r2SCAN meta-GGA predicts that Ce₃Y₂ThN₆ (C2/m) has a net magnetic moment μ of 0.00 Bohr magnetons per atom.
r2SCAN meta-GGA gives ZrV₂Al₄ (I4/mmm) a net magnetic moment μ of 0.00 Bohr magnetons per atom.
r2SCAN meta-GGA predicts that Cr₂NiPd₈ (C2/m) has a net magnetic moment μ of 0.00 Bohr magnetons per atom.
r2SCAN meta-GGA predicts that V₂Mo₃Cr₂ (C2/m) has a net magnetic moment μ of 0.00 Bohr magnetons per atom.
r2SCAN meta-GGA predicts that TiCoNiSn (F4̄3m) has a net magnetic moment μ of 0.00 Bohr magnetons per atom.
r²SCAN+rVV10 gives SrNiSb (P6₃/mmc) a net magnetic moment μ of 0.09 Bohr magnetons per atom.
r²SCAN+U gives InVCl₂F (P4/mmm) a net magnetic moment μ of 0.00 Bohr magnetons per atom.
r²SCAN+rVV10 gives Y₃BiSe (Pnma) a net magnetic moment μ of 0.00 Bohr magnetons per atom.
r²SCAN+rVV10 predicts that Ba₂CeInS₅ (Cmc2₁) has a net magnetic moment μ of 0.00 Bohr magnetons per atom.
r2SCAN meta-GGA gives Rh₂CrGe (Fm3̄m) a net magnetic moment μ of 1.01 Bohr magnetons per atom.
r²SCAN+rVV10 gives Cs₅NpSe₆ (C2/m) a net magnetic moment μ of 0.00 Bohr magnetons per atom.
r2SCAN meta-GGA gives YMg₁₄Mn (P6̄m2) a net magnetic moment μ of 0.29 Bohr magnetons per atom.
r²SCAN+rVV10 predicts that Tl₃CrPu₂Se₆ (C2/m) has a net magnetic moment μ of 1.08 Bohr magnetons per atom.
r2SCAN meta-GGA predicts that V₁₂CuGe₃ (Pmmm) has a net magnetic moment μ of 0.00 Bohr magnetons per atom.
r²SCAN+U+rVV10 gives CaCo₂Mn₄O₁₂ (C2) a net magnetic moment μ of 0.63 Bohr magnetons per atom.
r²SCAN+U+rVV10 predicts that NiFe₂Br₈ (C2/m) has a net magnetic moment μ of 0.00 Bohr magnetons per atom.